DFT results

Formula & Symmetry & Case & Method & Electron affinity χ [eV] \\
\hline
orange mercury diiodide & I4$_1$/amd & 2D sheet, 1L nanosheet & r2SCAN+D3(BJ) & 4.35 \\
In4AlP2As3 & Cm & (010) surface, 4.2 Å film & HISS & 3.43 \\
CaAl2Si2-type BaMg2As2 & P-3m1 & (11-20) surface, 8.9 Å film & LDA & 2.65 \\
GaAl2P2Sb & Cm & (010) surface, 10.0 Å film & HSE12s+SOC & 4.33 \\
Al$_2$B$_2$N$_3$As & Cm & (010) face, thickness t = 5.3 Å & HSE06 & 3.49 \\
TeO2 & Fdd2 & (100) surface, 9.7 Å film & r2SCAN+rVV10 & 3.61 \\
ordered Cd$_{0.8}$Zn$_{0.2}$Te & I-4 & (100) face, thickness t = 15.2 Å & PBEsol & 4.25 \\
Hg$_2$InSe & C2/m & (010) face, thickness t = 10.2 Å & N12 & 4.05 \\
CoPS (cobalt phosphosulphide) & P2$_1$/c & (010) face, thickness t = 5.3 Å & PBEsol & 4.86 \\
ordered Sr$_{0.5}$Ca$_{0.5}$ZnSi & P-3m1 & (11-20) face, thickness t = 10.5 Å & HISS & 3.39 \\
M-fergusonite lutetium orthoniobate & - & (110) face, thickness t = 9.3 Å & r2SCAN & 1.92 \\
Sc$_4$C$_2$SbTe & P-6m2 & (11-20) face, thickness t = 6.9 Å & HSE06 & 3.23 \\